Q: What does HISS give for cobalt at the hafnium position (Co_Hf) in monoclinic hafnium(IV) oxide (space group #14) (total magnetic moment 4 μB for q = +1 and 5 μB for q = 0, metastable configuration at q = +1) (remark: the same atoms are lower as another defect; may be a broken-symmetry spin state; the host also self-traps holes; such values missed their lab check)?
A: The vertical photoionization energy (hole release from charge +1) is 2.25 eV.